Task: estimate the PET-OMat-S (machine-learned potential) result for YPt2Al in P6_3/mmc, No. 194.
Answer: incompressibility 125 GPa

Task: estimate the GGA-PBEsol result for TiVSi2 in P2/m, No. 10.
Answer: incompressibility 157 GPa

Q: What does rMS-RPBEl give for LiK2BiCl6 in R3, No. 146?
A: The average volume per atom is 31 Å3/atom.

Task: estimate the r2SCAN meta-GGA result for Ca2Au3 in P-3m1, No. 164 (with the lattice vectors of Ca2Cu3).
Answer: average distance from each atom to its closest neighbor 2.731 angstrom and mean first-shell distance ⟨R⟩ for the Au site 3.016 angstrom

Task: estimate the HSE12s result for TaNb2SiC4 in P3m1 (at 4.5 GPa).
Answer: average volume per atom 13 Å3/atom

Task: estimate the rev-vdW-DF2 result for MoSeTe in P-3m1, No. 164.
Answer: density of states within about 0.2 eV of the Fermi energy 0.468 states/eV per atom

Q: What does BEEF-vdW give for CdHgZn2Se3Te in P1?
A: The calculated electronic band gap is 0.3 eV.

Task: estimate the r2SCAN meta-GGA result for Rb2PdHg2Cl8 in C2/m.
Answer: static dielectric constant ε0 8

Q: What does MS-B86bl give for CsMgCuSe2 in Cmme?
A: The average volume per atom is 31 Å3/atom.

Q: What does r2SCAN meta-GGA give for Mg3Zn2Se2Te3 in R3m?
A: The enthalpy of formation is -1.0 eV/atom.

Task: estimate the r2SCAN+rVV10 result for ZrSnSe3Te in P3m1, No. 156 (with the lattice vectors of ZrPtSe3Te) (remark: without LO-TO splitting).
Answer: highest optical phonon frequency at Γ 255 cm⁻¹

Task: estimate the r2SCAN meta-GGA result for Fe2Pt3 in I4/mmm.
Answer: average volume per atom 14 Å3/atom

When KTaO3 (Pm-3m) is measured, a = 3.99 Å (cubic perovskite, 298 K) and the density is 7.013 g/cm³ (perovskite type, X-ray cell volume).
Task: estimate the HSE06 hybrid DFT result for perovskite KTO.
Answer: lattice parameter along the a axis 3.986 angstrom, volumetric mass density 7.027 g cm⁻³ and average distance from each atom to its closest neighbor 2.158 angstrom

Q: What does r2SCAN meta-GGA give for LiSc2BiO6 in R3, No. 146 (at 8 gigapascals) (remark: without LO-TO splitting)?
A: The highest optical phonon frequency at Γ is 668 cm⁻¹.

Task: estimate the HSE06 hybrid DFT result for Ag2CdVS2Te2 in Fmm2.
Answer: average volume per atom 27 Å3/atom

Q: What does GGA-PBEsol give for Y2NiZn in Amm2, No. 38 (remark: without LO-TO splitting)?
A: The highest optical phonon frequency at Γ is 197 cm⁻¹.